atomic C adsorbate on the RhAl (110) facet terminated by both Al and Rh, 1.3 C atoms/nm², most stable site by rev-vdW-DF2 -> Δr_max (host atoms) 0.13 Å, elastic strain energy stored in the host lattice 0.38 eV
tantalum metal (Ta) (Im-3m, No. 229), under a constant hydrostatic pressure of 4 GPa, in tension along [111], other stresses relaxed, stress and strain counted from the hydrostatic state by r²SCAN (remark: the structure may change to another form before the highest stress; past the first instability in r2SCAN) -> true stress in tension at 37.5% strain 32.7 GPa, true stress in tension at 40% strain 32.2 GPa, true stress in tension at 42.5% strain 30.3 GPa
a-InGaZnO (In:Ga:Zn = 3:2:1), H atom (neighbours Ga at 1.61 Å (which has 3 O), Zn at 2.19 Å (4 O); nearest O at 2.76 and 2.78 Å) at an O vacancy holding two H (charge +2; as one H on metal and a hydroxyl; the missing O was bonded to 2 In, 1 Ga and 1 Zn; nearest metals Ga at 1.9 Å, Zn at 2.4 Å, In at 2.7 Å, In at 3.0 Å and In at 3.7 Å) by r²SCAN (remark: such values missed their lab check, which had only other elements; a learned potential made the glass) -> electric quadrupole coupling constant C_Q of the ²H nucleus 0.066 MHz, asymmetry parameter of the nuclear quadrupole interaction 0.09
gas-phase reaction B(NiPr2)3 → BH(NiPr2)2 + iPrN=CMe2 by ωB97M(2)//PBE0-D3(BJ) (remark: not checked against measurements) -> reaction enthalpy at 298 K 84.4 kJ/mol
an isolated pair of neutral Ar and I atoms, lowest electronic state found, relative to the separate atoms by scalar-relativistic MP2 (remark: not checked against measurements) -> E_int at R = 2.6 Å 0.691 eV, E_int at R = 2.8 Å 0.311 eV, E_int at R = 3 Å 0.122 eV, E_int at R = 3.25 Å 0.017 eV, E_int at R = 3.5 Å -0.019 eV
magnesia (MgO), Y_{Mg} defect, in the growth that favours it most, with chemical potentials relative to the elements of -0.77 eV for Y and 0 eV for Mg by r2SCAN with HSE06 band edges (remark: not checked against measurements) -> formation energy (charge +1, Fermi level at VBM) -2.91 eV, defect formation energy at mid-gap 0.36 eV
gaseous Mn(OH), name: hydroxomanganese by B2GP-PLYP-D3(BJ)//ωB97X-D3(BJ) (remark: not checked against measurements) -> VIE 7.56 eV, adiabatic IP 7.45 eV, vertical electron affinity (VEA) 0.85 eV, electron affinity E(optimized neutral) − E(optimized anion) 0.94 eV, anion vertical detachment energy 1.00 eV
amorphous HfO2 with 6.7 OH per nm², reaction [CH3O3S]* + Hf(NMe2)4 → NMe2* + [CH3O3S]Hf(NMe2)3* (Hf(NMe2)4 = tetrakis(dimethylamido)hafnium) at a full inhibitor layer of methanesulfonic acid (bound by MeSO3H + OH* → CH3SO3* + H2O; 4.2 per nm²), 1.19 nm² cell, gas at 10 Pa by transition-state theory on rev-vdW-DF2//r2SCAN+rVV10 (remark: not checked against measurements; from a constrained structure, not a true saddle; one patch of a glass that a learned potential made; the constraint may raise the top; with estimated vibrations) -> log10[k(250 °C)/s⁻¹] for the adsorbed precursor state reacting -7.0
splitting of surface-bound CH3C(CH2)2NH2 into surface-bound CH3C(CH)(CH2)NH2 and one hydrogen adatom on the (001) face of beta-Mo2N terminated by molybdenum and nitrogen by optB88-vdW//rev-vdW-DF2 (remark: the same calculation in rev-vdW-DF2 missed its lab check) -> intrinsic activation energy of the surface step, from the adsorbed reactant 0.66 eV
hydroxylated m-ZrO2(-111) with 4.5 bridging OH/nm², reaction O-H* + Ru(tmm)(CO)3 → O-Ru(CO)3(tmm·H)* (Ru(tmm)(CO)3 = tricarbonyl(trimethylenemethane)ruthenium) at a full inhibitor layer of butanethiol (bound by BuSH + OH* → C4H9S* + H2O; 3.0 per nm²), 1.33 nm² cell, gas at 10 Pa by transition-state theory on ωB97M-V//r2SCAN+rVV10 (remark: not checked against measurements; with estimated vibrations) -> log10[k(250 °C)/s⁻¹] for the adsorbed precursor state reacting -0.1
appearance of O⁺ from gaseous RhOI under electron impact (co-products: RhI + 2 e⁻) by CCSD(T)//ωB97X-D3(BJ) (remark: not checked against measurements; a large triples correction) -> thermochemical threshold at 0 K 17.36 eV
pristine Ti(0001), surface Ti atom (bonded to 9 Ti; level with the surface's top heavy atom; one of 16 alike) by r2SCAN on r2SCAN+rVV10 geometries -> ground-state Bader charge of Ti -0.17 e, atoms-in-molecules (AIM) charge on Ti with the core vacancy present and its charge counted -0.77 e
tetragonal germanium oxide, Ga_{Ge} defect, in its lowest form at each charge by r²SCAN (remark: not checked against measurements) -> relaxation volume ΔV_rel of the -1 charge state, Fermi energy at the valence band edge 3.1 Å3, relaxation volume (charge state -1, electron reservoir at the CBM) -5.1 Å3, strain derivative of the defect formation energy, dE_f/dε, for biaxial tension in the (001) plane, q = -1, E_F at the VBM -53 meV/%, strain coefficient of the formation energy for uniaxial stress along [100], tension positive, charge state q = -1, E_F = VBM -14 meV/%
gaseous Sn(OAc)2, name: bis(acetato)tin by ωB97M-V without VV10//ωB97X-D3(BJ) (remark: not checked against measurements) -> mean electronic polarisability at zero frequency 14.7 Å3
gas-phase reaction Si(nPr)F3 → SiHF3 + propene by PBE0-D3(BJ) (remark: not checked against measurements) -> single-step barrier height in enthalpy at 298 K 320.2 kJ/mol, entropy change from reactants to transition state at 298 K and 1 bar, one step -5 J/(mol K)
amorphous form of InGaZnO4, O atom (bonded to 2 Ga and 1 Zn; 2.84 Å from the defect) at an O vacancy (charge +2; the missing O was bonded to 1 In, 1 Ga and 1 Zn; nearest metals In at 1.7 Å, Zn at 2.1 Å, Zn at 3.0 Å, Ga at 3.1 Å and Ga at 3.4 Å) by HSE06 on r2SCAN geometries (remark: such values missed their lab check; a learned potential made the glass; includes a lasting rearrangement of the glass; the sign means little, as η is near 1) -> oxygen-17 quadrupolar coupling C_Q -4.44 MHz
Rh(CO)⁺ formation via neutral loss of SiH3 from Rh(SiH3)(CO)⁺ in the gas phase by ωB97M-V//ωB97X-D3(BJ) (remark: not checked against measurements; unsure, as CCSD(T) disagrees) -> dissociation energy D_0 2.77 eV
YAl3N4 (Cm, No. 8), Fe_{i} defect, an ordered alloy by r²SCAN (remark: this charge state isn't settled) -> nearest-neighbour distance d_NN of Fe (neighbour: N), charge +3 1.93 Å, nearest-neighbour distance d_NN of Fe (neighbour: N), charge +2 1.98 Å, nearest-neighbour distance d_NN of Fe (neighbour: N), charge -1 1.91 Å, nearest-neighbour distance d_NN of Fe (neighbour: N), charge -3 1.92 Å
amorphous TiO2 network, reaction Ti-O + NH3 → Ti-NH2 + H-O of one molecule with one Ti-O bond, at one 1.79 Å bond picked for a low product, with the attacked Ti bonded to 5 O, and the leaving O to 2 Ti at an angle of 138° to the bond, in the product by r2SCAN+rVV10 (remark: a learned potential made the glass; other bonds change too; the attacked bond doesn't fully break) -> distance of the departing oxygen atom from the attacked titanium atom 1.97 Å, d(Ti–N) between the attacked atom and the N from the molecule 1.97 Å, N–H distance (N from the molecule, H the transferred atom) 3.44 Å, distance between the leaving-group oxygen and the transferring hydrogen 0.99 Å
gas-phase reaction Ru(acac)3 → Ru(acac)2(CH3) + CH3C(O)CHCO, acac: acetylacetonate by rev-vdW-DF2//ωB97M-V (remark: the same calculation in ωB97M-V missed its lab check on main-group barriers; the saddle lies below the separated products; a bond opens before this saddle, over an unknown barrier) -> activation enthalpy of an individual reaction step at 298 K 193.8 kJ/mol
decomposition of adsorbed Al(CH2CHCH2)I to adsorbed AlI and adsorbed CH2CHCH2 on Al/Ir-terminated IrAl(110) by r2SCAN+rVV10//rev-vdW-DF2 (remark: this method puts whole depositions too far uphill) -> reaction energy at infinite separation of the adsorbed species -0.47 eV
Ag_5 adsorbed on pristine β-Si3N4(0001), lowest form found, unreacted with the surface by rev-vdW-DF2 (remark: the same calculation in r2SCAN+rVV10 missed its lab check; the surface is metastable, as it has a lower form; the flat form isn't level) -> energy gain per atom on clustering of isolated adatoms (positive if clustering is favourable) 0.35 eV, single-atom removal energy, referenced to an isolated adatom on the surface 0.49 eV, per-atom energy with the bulk metal as zero 0.36 eV, average energy per atom needed to remove all atoms of the cluster from the surface to vacuum as free atoms 2.41 eV, E_3 + E_2 − E_N (adsorbed clusters, N the total number of atoms) 0.45 eV
a-InGaZnO (In:Ga:Zn = 1:4:1), O atom (of a hydroxyl; neighbours Ga at 1.87 Å (which has 4 O), Ga at 2.11 Å (6 O), Ga at 2.22 Å (5 O); H at 1.008 Å; 1.01 Å from the defect) at an O vacancy holding two H (charge +2; as one H on metal and a hydroxyl; the missing O was bonded to 1 In and 2 Ga; nearest metals Ga at 1.6 Å, Ga at 2.0 Å, In at 2.6 Å, Ga at 3.2 Å and Ga at 3.3 Å) by r²SCAN (remark: such values missed their lab check; a learned potential made the glass; the sign means little, as η is near 1) -> oxygen-17 quadrupolar coupling C_Q 4.19 MHz, asymmetry parameter of the nuclear quadrupole interaction 0.86
ordered Hf0.5Zr0.5O2 (Pc, No. 7), V_{Zr}-F_{O} associate, polar orthorhombic phase, Hf and Zr in alternate (001) planes, charge -3, on the O site with 2 Zr at 2.04 to 2.16 Å and 1 Hf at 2.13 Å, atom: O with 2 Hf at 2.06 to 2.08 Å and 1 Zr at 2.12 Å, 2.3 Å from the defect by HSE06 ΔSCF on r2SCAN geometries (remark: such values missed their lab check) -> O 1s core-level shift relative to the same site in the perfect crystal -1.31 eV, O 1s core-level binding energy shift relative to the average over O sites in the perfect crystal -1.06 eV
CH3NCH(ads) → CH3NC(ads) + H(ads) on Al-terminated γ-TiAl(110) by optB88-vdW//rev-vdW-DF2 (remark: the same calculation in rev-vdW-DF2 missed its lab check) -> intrinsic activation energy of the surface step, from the adsorbed reactant 0.26 eV
Mn in place of one Mo atom in the top plane of the stepped Mo(321) surface by BEEF-vdW on rescaled rev-vdW-DF2 geometries (remark: the same calculation in rev-vdW-DF2 missed its lab check on pure metals) -> Mn-for-Mo replacement energy relative to a single Mn atom in vacuum and solid Mo -3.55 eV
zinc-blende BP (F-43m), interstitial Al, charge +3, no free-carrier scattering, 1e20 defects/cm³ by r2SCAN + T-matrix and Boltzmann transport (remark: this method missed its lab check on dopants that give free carriers) -> κ_lat at room temperature with defect-induced IFC changes alone (defect mass set to zero) 310 W/m·K
clean Si(001)-2×1, reaction Ge2H6(g) → Ge2H5* + H* (dissociative adsorption) at neighbouring atoms of two dimers in one row (bare Si and bare Si), 2.36 nm² cell by HSE06-D3(BJ)//r2SCAN+rVV10 (remark: not checked against measurements) -> reactant adsorption energy (negative if bound) -0.92 eV, reaction energy from separated reactants to product -2.54 eV
the gas-phase ion-pair formation e⁻ + Zr(SH)4 → Zr(SH)3⁺ + SH⁻ + e⁻ by B2GP-PLYP-D3(BJ)//ωB97X-D3(BJ) (remark: not checked against measurements) -> thermochemical threshold at 0 K 8.65 eV
monoclinic (P21/c) ZrO2 with Y on 6.25% of the cation sites, compensating vacancies on 1.56% of the O sites and uncompensated vacancies on 1.56% of the O sites, stress-free, one quasi-random Zr30Y2O62 cell by HSE (remark: not checked against measurements) -> calculated E_g (counting any defect levels) 2.4 eV
aqueous-phase reaction of HF, aided by H3O⁺, with the silicon nitride model compound Si(NHSiH3)2(OH)-NHSiH3 to break the Si–N bond, 3 further explicit waters, etchant at 1 mol/L, its parts already together, associative path by PBE0-D3(BJ)/SMD//B3LYP-D4 (remark: this method missed its lab check) -> ΔG of the product complex vs. separated reactants (25 °C) -56.4 kJ/mol
Mg-doped antipolar orthorhombic Pbca ZrO2 with 3.12% Mg on the cation sites and 1.56% charge-compensating O vacancies on the O sites, clamped to the polar phase's (111) plane at +3% biaxial strain, in its own lowest orientation, one quasi-random Zr31MgO63 cell by r2SCAN+rVV10 (remark: not checked against measurements; the polar phase is strongly distorted) -> total energy relative to the ferroelectric orthorhombic (Pca2_1) film 12.2 meV per formula unit